First-principles data

| Formula | System | Method | Remark | Shortest As-N distance from the solute [Å] | Shortest As-Mo distance from the solute [Å] | Bader charge of the As solute [e] | Voronoi volume of the As solute [Å³] |
|---|---|---|---|---|---|---|---|
| As substituting for Si at the coincidence interface of tetragonal MoSi2(110) with N-terminated wurtzite AlN(000-1) | most stable site, one solute atom per 0.71 nm², matched at 4:9 surface cells, rotated by 0.1°, AlN strained by -2.8% and -3.1% | r²SCAN | an idealized interface, with no sites tried inside the AlN | 1.98 | 2.56 | -0.13 | 16.6 |